Computed values

compound  symmetry  system  functional  result
trigonal CsPdO<sub>6</sub>I  P312  (11-20) surface, 7.7 Å thick film  HSE06  surface formation energy 1.0 J m-2
cubic carbon (C)  Fd-3m  (111) surface, film thickness: 6.2 Å, termination: H  r²SCAN  E<sub>vac</sub> − E<sub>CBM</sub> 0.5 eV